DFT results

Crystal	Space group	Case	Functional	Result
WMoSe4	P-3m1	+4.5% equibiaxial strain in (0001)	PBE+D3(BJ)	E_strain 51.30 meV/atom; average in-plane stress (tensile positive) 8.692 GPa
Ga5Al3N8	Cm	(001) biaxial strain, ε_∥ = +2.4%, ε_⊥ = 0	MACE-MPA-0 (machine-learned potential)	E_strain 16.90 meV/atom; average in-plane stress (tensile positive) 9.627 GPa
MoSSe	-	two-dimensional (2D) nanosheet, in-plane uniaxial ε = -0.8%, ⊥ shortest lattice translation	Stillinger-Weber (force field)	E_strain 0.583 meV/atom; σ_2D (uniaxial, tensile positive) -0.775 N/m
TiSnS4	P3m1	-2% biaxial strain in the (0001) plane	PBE+D3(BJ)	E_strain 9.173 meV/atom; average in-plane stress (tensile positive) -3.551 GPa